Calculated properties

crystal; space group; case; theory; remark; result
monoclinic ScSb5Se3Te6; Cm; -; r²SCAN; -; hole mass (harmonic mean over directions) 0.295 m_e
orthorhombic indium sulfide (In2S3); Pbam; 2D form, thickness 1 layer; r²SCAN+D3(BJ)-ATM; -; hole mass (harmonic mean over directions) 0.670 m_e
trigonal CsHgBiF6; P312; -; PBEsol; doubtful; hole mass (harmonic mean over directions) 5.155 m_e
tetragonal CaCuTeF; P4/nmm; -; PBEsol; doubtful; hole mass (harmonic mean over directions) 0.453 m_e
monoclinic MgCdSSe; Cm; -; r²SCAN; -; hole mass (harmonic mean over directions) 0.619 m_e
monoclinic Sn2PtS2Se4; Cm; -; r²SCAN+D3(BJ); doubtful; hole mass (harmonic mean over directions) 0.582 m_e
CsSrBiBr6; P312; -; optB88-vdW; doubtful; hole mass (harmonic mean over directions) 5.942 m_e
ZnSi2O5; Cmcm; -; LDA; doubtful; hole mass (harmonic mean over directions) 3.239 m_e
monoclinic MgV2Cl6; C2/m; 2D form, thickness of 2 layers; r²SCAN; "not the ground state; doubtful"; hole mass (harmonic mean over directions) 4.421 m_e
tetragonal Be2SeTe; I-42d; -; r²SCAN; -; hole mass (harmonic mean over directions) 0.423 m_e
tetragonal Rb2K2Mg4Bi3Sb; I4mm; -; PBEsol; doubtful; hole mass (harmonic mean over directions) 0.435 m_e
monoclinic Pd3Zn2O8; C2/m; -; r²SCAN; -; hole mass (harmonic mean over directions) 2.774 m_e
YGaO3; R-3c; -; PBEsol; -; "hole mass (harmonic mean over directions) 1.272 m_e; highest zone-centre vibration of the computed cell 705.3 cm⁻¹"
ScTaN2O; Ima2; -; PBEsol; -; hole mass (harmonic mean over directions) 0.384 m_e
triclinic Fe4As3PSe4; P1; -; PBEsol; -; "hole mass (harmonic mean over directions) 1.437 m_e; energy of mixing from FePSe and FeAsSe in the P21/c structure 8.052 meV/atom"
monoclinic Ba2CN2Br2; C2/m; -; LDA; doubtful; hole mass (harmonic mean over directions) 2.082 m_e